HSE06 hybrid DFT gives Zn$_{8}$Ge$_{8}$Sb$_{15}$As in No. 5 a computed VBM–CBM gap of 0.5 eV.

HSE06 hybrid DFT predicts that YSb$_{3}$Se$_{6}$ in No. 160 has a computed VBM–CBM gap of 0.8 eV.

r2SCAN meta-GGA gives Pd$_{2}$CdAl in No. 225 a computed VBM–CBM gap of 0.0 eV.

HSE06 hybrid DFT gives TaNbO4 in I41/a a computed VBM–CBM gap of 1.5 eV.

DD-r2SCANH with spin-orbit coupling gives Cd5Te4S in R3m a computed VBM–CBM gap of 1.1 eV.

HSE06 hybrid DFT predicts that Ag$_{2}$TeS$_{3}$ in No. 9 has a computed VBM–CBM gap of 2.0 eV.

HSE06 hybrid DFT predicts that TiSn23Ge8Te32 in Cm has a computed VBM–CBM gap of 0.3 eV.

r2SCAN meta-GGA predicts that Al$_{3}$O$_{3}$N in No. 166 has a computed VBM–CBM gap of 5.0 eV.

r2SCAN+rVV10 predicts that Y6Sb5Te in C2/m has a computed VBM–CBM gap of 0.0 eV.

HSE06 hybrid DFT gives rock-salt YN in Fm-3m a computed VBM–CBM gap of 1.1 eV. Experimentally, it has a band gap of 1.5 eV.

G0W0 with spin-orbit coupling gives Ga3SiCN3 in Pmn21 a computed VBM–CBM gap of 3.8 eV.

HSE06 hybrid DFT predicts that Zn$_{4}$MnIn$_{2}$Te$_{8}$ in No. 119 has a computed VBM–CBM gap of 1.5 eV.